{"compound": "Al1 Mn1 O3", "space_group": "P1̄", "system": "double counting: following, bands: pbesol, kelvin: 600", "method": "PBEsol+DMFT at 600 K", "fraction of states at the poorer edge of the gap from a single magnetic species in dynamical mean-field theory [%]": 61}
{"compound": "Gd3 O6 Ru1", "space_group": "Ia3̄", "system": "double counting: following, bands: pbesol, kelvin: 600", "method": "PBEsol+DMFT at 600 K", "fraction of states at the poorer edge of the gap from a single magnetic species in dynamical mean-field theory [%]": 84}
{"compound": "GdFeO3-type YTiO₃", "system": "double counting: following, bands: pbesol, kelvin: 600", "method": "PBEsol+DMFT at 600 K", "fraction of states at the poorer edge of the gap from a single magnetic species in dynamical mean-field theory [%]": 85}
{"compound": "La3 O6 Ti1", "space_group": "Cmc2₁", "method": "PBEsol+DMFT at 600 K", "fraction of states at the poorer edge of the gap from a single magnetic species in dynamical mean-field theory [%]": 52}